Simulation summary

At the HSE06 ΔSCF on r2SCAN+rVV10 geometries level, an F atom (bonded to Si, and to Hf of the surface) of intact adsorbed SiF2 on a-HfO₂ (6.7 OH/nm²) (0.84 nm⁻² coverage) (remark: not checked against measurements; one small patch, and a learned potential made the glass) shows a core-level F 1s binding-energy shift (relative to F bonded to Si in gaseous SiF2) of -2.83 eV.
At the r2SCAN ΔSCF on r2SCAN+rVV10 geometries level, an F atom (in F4Mo; bonded to Mo, and to Ga of the surface; F-Mo 1.99 Å, F-surface Ga 1.94 Å) of reacted MoF6 (split into F4Mo (on Ga and O) and 2 × F (on Ga)) on bare β-Ga₂O₃ (010) surface (0.73 nm⁻² coverage) (remark: not checked against measurements; the surface is metastable, as it has a lower form; other products may be lower; less sure, as electrons probably drifted into a level that the hole pulls down) shows a core-level F 1s binding-energy shift (relative to F bonded to Mo in gaseous MoF6) of -1.41 eV and a final-state (screening) part of the F 1s shift (relative to F bonded to Mo in gaseous MoF6) of -1.10 eV.